DFT results

Calculations on AgCuMnSiTe4 [No. 82] with DFT (PBEsol) yield a lowest Γ-point phonon frequency excluding acoustic modes (imaginary reported as negative) of 37.23 cm⁻¹.

With r2SCAN meta-GGA, we obtain for Ca2WO5 [No. 5] a lowest Γ-point phonon frequency excluding acoustic modes (imaginary reported as negative) of 157.8 cm⁻¹, an average high-frequency dielectric constant of 3.423 and a direction-averaged n(0) of 1.850.

With DFT (PBEsol), we obtain for Ca2CN2F2 [No. 164] a lowest Γ-point phonon frequency excluding acoustic modes (imaginary reported as negative) of 103.2 cm⁻¹, an average high-frequency dielectric constant of 2.799, a mean κ_lat (T = 300 K) of 6.939 W/(m K), a κL (⊥ c, 300 K) of 8.102 W/(m K), a κL,c(300 K) of 4.612 W/(m K) and a lattice thermal conductivity (κxx + κyy + κzz)/3 at 300 K with one isotope per element of 6.978 W/(m K).

With DFT (PBEsol), we obtain for CuAl5 [Pmmm] a lowest Γ-point phonon frequency excluding acoustic modes (imaginary reported as negative) of 97.58 cm⁻¹, an electron-phonon mass enhancement parameter λ of 0.455 and an electron mean free path at 300 K of 14.69 nm.

Calculations on CdHOBr [No. 186] with r2SCAN meta-GGA yield a lowest Γ-point phonon frequency excluding acoustic modes (imaginary reported as negative) of 31.29 cm⁻¹, an average high-frequency dielectric constant of 3.784, a direction-averaged n(0) of 1.945 and an extraordinary minus ordinary refractive index of -0.076.

With DFT-LDA, we obtain for TlSiTe3 [No. 12] a lowest Γ-point phonon frequency excluding acoustic modes (imaginary reported as negative) of 21.11 cm⁻¹.

Calculations on Ti3Pd2Zn [No. 99] with MACE-MPA-0 (machine-learned potential) (remark: doubtful: it relaxed to a cell whose proportions differ from the given one's by over 8%) yield a lowest Γ-point phonon frequency excluding acoustic modes (imaginary reported as negative) of 83.77 cm⁻¹.

With r2SCAN+rVV10, we obtain for AlBN2 [Pm] a lowest Γ-point phonon frequency excluding acoustic modes (imaginary reported as negative) of 285.2 cm⁻¹, a mean κ_lat (T = 300 K) of 75.20 W/(m K) and a lattice thermal conductivity (κxx + κyy + κzz)/3 at 300 K with one isotope per element of 76.12 W/(m K).

With DFT (PBEsol), we obtain for CsKPbF6 [No. 156] (biaxially strained by -1% in the (0001) plane) a lowest Γ-point phonon frequency excluding acoustic modes (imaginary reported as negative) of -36.16 cm⁻¹, an average high-frequency dielectric constant of 2.409, a direction-averaged n(0) of 1.552 and an extraordinary minus ordinary refractive index of -0.023.

Calculations on ZrAgGa [No. 216] with vdW-DF-cx yield a lowest Γ-point phonon frequency excluding acoustic modes (imaginary reported as negative) of 165.7 cm⁻¹.

Calculations on In2Ti2O7 [C2/m] (-3% biaxial strain in the (001) plane, other dimensions held) with MACE-MPA-0 (machine-learned potential) yield a lowest Γ-point phonon frequency excluding acoustic modes (imaginary reported as negative) of 84.72 cm⁻¹.

With PET-OMAD-S (machine-learned potential), we obtain for Rh4Bi4Se3S [No. 146] (-0.8% axial strain in the [11-20] direction) a lowest Γ-point phonon frequency excluding acoustic modes (imaginary reported as negative) of 73.31 cm⁻¹.

With DFT (PBEsol), we obtain for In4Sb3P [No. 8] a lowest Γ-point phonon frequency excluding acoustic modes (imaginary reported as negative) of 26.38 cm⁻¹.

Calculations on MnCoGa [No. 107] with DFT (PBEsol) yield a lowest Γ-point phonon frequency excluding acoustic modes (imaginary reported as negative) of 202.8 cm⁻¹.

Calculations on SiS2 [No. 137] with r2SCAN+D3(BJ) yield a lowest Γ-point phonon frequency excluding acoustic modes (imaginary reported as negative) of 44.98 cm⁻¹, a mean κ_lat (T = 300 K) of 49.54 W/(m K), a κL (⊥ c, 300 K) of 73.57 W/(m K), a κL,c(300 K) of 1.477 W/(m K) and a lattice thermal conductivity (κxx + κyy + κzz)/3 at 300 K with one isotope per element of 51.49 W/(m K).

With rVV10, we obtain for Re4S5Se3 [No. 156] a lowest Γ-point phonon frequency excluding acoustic modes (imaginary reported as negative) of 15.97 cm⁻¹.

Calculations on Zn2Pb2SeS3 [Pm] with DFT (PBEsol) yield a lowest Γ-point phonon frequency excluding acoustic modes (imaginary reported as negative) of 42.16 cm⁻¹, an average high-frequency dielectric constant of 8.966 and a direction-averaged n(0) of 2.994.

With HSE06+D3(BJ), we obtain for TiZr2S3Se3 [P3m1] (on the lattice of HfZr2S3Se3) a lowest Γ-point phonon frequency excluding acoustic modes (imaginary reported as negative) of 27.13 cm⁻¹.

With DFT (PBEsol), we obtain for MoMn2Al [No. 225] (biaxially strained by -4.5% in the (001) plane) a lowest Γ-point phonon frequency excluding acoustic modes (imaginary reported as negative) of 200.5 cm⁻¹.

Calculations on Cd3Zn2Se2Te3 [No. 160] (biaxially strained by -0.75% in the (0001) plane) with PET-OMat-S (machine-learned potential) yield a lowest Γ-point phonon frequency excluding acoustic modes (imaginary reported as negative) of 24.37 cm⁻¹.

With HISS, we obtain for MgCd4Se5 [No. 160] a lowest Γ-point phonon frequency excluding acoustic modes (imaginary reported as negative) of 26.77 cm⁻¹.

Calculations on NbCoNiAl [F-43m] (at 1.5 GPa) with SevenNet-l3i5 (machine-learned potential) yield a lowest Γ-point phonon frequency excluding acoustic modes (imaginary reported as negative) of -38.45 cm⁻¹.

With BEEF-vdW, we obtain for NbRh [No. 123] (biaxially strained by +1.6% in the (100) plane) a lowest Γ-point phonon frequency excluding acoustic modes (imaginary reported as negative) of 141.5 cm⁻¹.

Calculations on orthorhombic BaSi2 (+1.5% axial strain in the [001] direction) with DFT (PBEsol) yield a lowest Γ-point phonon frequency excluding acoustic modes (imaginary reported as negative) of 54.29 cm⁻¹.